Crystal	Symmetry	System	Theory	Remark	Result
gas-phase dissociative electron attachment e⁻ + Mo(NtBu)2Me2 → Mo(NtBu)2Me + CH3⁻	-	-	B2GP-PLYP-D3(BJ)//ωB97X-D3(BJ)	not checked against measurements	reaction threshold energy from thermochemistry at 0 K 3.12 eV
a-C:H (36 at.% H, C₉₆H₅₄)	-	one CO molecule	transition-state theory on PBE0-D3(BJ) on r2SCAN+rVV10 geometries	not checked against measurements; the glass is a bond-switching model; for the intact gas, which may also react with the glass; uncertain by an order of magnitude or more; a real film may be far more permeable; in some cells a lower path may be missing	base-10 logarithm of the dilute-gas permeability P in mol/(m s Pa) at 25 °C, median across 5 cells -44.1; base-10 logarithm of the dilute-gas permeability P in mol/(m s Pa) at 200 °C, median across 5 cells -33.6; base-10 logarithm of the dilute-gas permeability P in mol/(m s Pa) at 400 °C, median across 5 cells -28.1
wurtzite GaN	P63mc	Pd on Ga's site, net spin 2 μB at charge -1 and 1 μB at charge -2	HISS	such barriers missed their lab check, and real ones can be far lower	classical electron capture barrier at charge -1 from the configuration coordinate diagram 0.01 eV; E_b (Marcus), electron capture, q = -1 0.01 eV
the transition state of the gas-phase abstraction WH2Cp2 + H → WHCp2 + H2	-	doublet path	ωB97X-D3(BJ)	-	magnitude of the imaginary wavenumber 335 cm^-1; d(W–H) of the additional bond between the reactants 1.94 angstrom; W-H Mayer bond order (extra bond between the reactants) 0.30; total Hirshfeld charge of the reactant 1 fragment -0.01 e; total spin population on the atoms of the first reactant 0.97
a-InGaZnO (In:Ga:Zn = 1:1:4)	-	In atom (bonded to 5 O; 3.80 Å from the defect) at an O vacancy (charge +2; the missing O was bonded to 2 In and 2 Zn; nearest metals Zn at 2.4 Å, In at 2.4 Å, In at 2.4 Å, Zn at 2.9 Å and Zn at 3.4 Å)	LAK on r2SCAN geometries	such values missed their lab check, which had only other elements; a learned potential made the glass	¹¹⁵In quadrupolar coupling constant C_Q -249 MHz
interstitial H at the (101) twin boundary in NiSi with the MnP structure	-	1 solute atom per 1.01 nm²	RPBE	not checked against measurements; the fracture surfaces are metastable	free-surface minus interface segregation energy per solute atom (Rice-Wang, negative = embrittling), with the most stable site on either fracture surface -0.70 eV
the gas-phase oxidative addition Rh(acac) + SiH4 → RhH(SiH3)(acac)	-	acac: acetylacetonate	ωB97X-D3(BJ)	-	d(Si–H) of the reacting bond in the second reactant 1.48 angstrom; MBO of the reacting Si–H bond in reactant 2 0.96; silicon partial charge in reactant 2 (Hirshfeld scheme) 0.29 e
gaseous Ni(dmamp)2	-	name: bis(1-dimethylamino-2-methyl-2-propoxo)nickel	ωB97M-V without VV10//ωB97X-D3(BJ)	not checked against measurements	isotropic static electronic polarizability 29.0 Å^3
bare (0001) face of ruthenium	-	reaction [C4H9S]* + HfCl4 → Cl* + [C4H9S]HfCl3 at a full inhibitor layer of butanethiol (bound by BuSH → C4H9S* + ½ H2; 5.7 per nm²), less one molecule per cell,, at a gas pressure of 10 Pa, in a 1.57 nm² simulation cell	transition-state theory on r2SCAN+rVV10	not checked against measurements; from a constrained structure, not a true saddle; the top may be a constrained point on the way into the layer; with estimated vibrations	log10 A (s⁻¹), reaction from the adsorbed state, 250 °C 13.0; log10 of the rate constant from the adsorbed state in s⁻¹ at 250 °C 0.8
the gas-phase dissociation Si(CH2Ph)F3⁺ → Si(CH2Ph)F2⁺ (rearranged) + F	-	-	ωB97M-V//ωB97X-D3(BJ)	not checked against measurements	dissociation energy at 0 K 4.93 eV
CdTe	F-43m	in tension along [111], other stresses relaxed	HSE06 on r2SCAN geometries	the same calculation in r2SCAN missed its lab check	ideal tensile strength estimated at the r2SCAN peak strain 6.23 GPa
aqueous cleavage of the Ge-N bond of Ge(OH)3-NHGeH3 (a cluster model of germanium oxynitride) by HF2⁻	-	3 additional explicit water molecules, 1 M etchant, associative mechanism	ωB97M-V/SMD//B3LYP-D4	this method missed its lab check; the change with temperature is unreliable	Δ‡G at 80 °C (greatest increase from the reactants or any preceding local minimum) 34.9 kJ/mol; log₁₀(k_TST/s⁻¹) per bond (80 °C, [etchant] = 1 M) 7.7